First-principles data

Crystal & Symmetry & Method & Result \\
\hline
Co-Ni-Pt compound Co$_5$Ni$_4$Pt$_4$ & I4/m, No. 87 & r2SCAN meta-GGA & elastic constant (C11) 308 GPa; elastic constant (C12) 187 GPa; elastic constant (C13) 183 GPa; elastic constant (C33) 316 GPa; elastic constant (C44) 134 GPa; elastic constant (C66) 118 GPa \\
lithium cobalt oxide (Li$_8$CoO$_6$) & P6$_3$cm, No. 185 & r²SCAN+U & bulk modulus 80 GPa \\
strontium zirconium titanium oxide (Sr$_4$ZrTi$_3$O$_{12}$) & Pmmm, No. 47 & r2SCAN meta-GGA & mean Bader basin volume (Sr) 16.0 Å³; mean Bader basin volume (Zr) 9.3 Å³; mean Bader basin volume (Ti) 6.7 Å³; mean Bader basin volume (O) 13.1 Å³ \\
potassium sodium niobium fluoride (KNaNbF$_6$) & C2/c, No. 15 & r2SCAN meta-GGA & energy of formation -3.2 eV per atom \\